Simulation summary

Compound	Space group	Case	Method	Remark	²⁷Al Fermi contact coupling A_iso [MHz]	Axial part b of the aluminum-27 hyperfine interaction (A∥ = A_iso + 2b) [MHz]
wurtzite AlN	#186	S_N–Vac_Al pair, charge +1, spin 3/2, about Cs symmetry, nucleus: Al with 4 N at 1.87 to 1.88 Å, 1.88 Å from the atom with the most spin, mean of 2 alike	DD-PBE0 on HSE06 geometries	the ground state is unsure; the isotropic part lacks core polarization	-9.02	0.45
α-Al2O3	-	Ge_Al–Zr_Al pair, charge -1, spin 1/2, about C3 symmetry, nucleus: Al with 6 O at 1.79 to 1.99 Å, 2.99 Å from the atom with the most spin, mean of 3 alike	DD-PBE0 on HSE06 geometries	the isotropic part lacks core polarization	3.51	0.41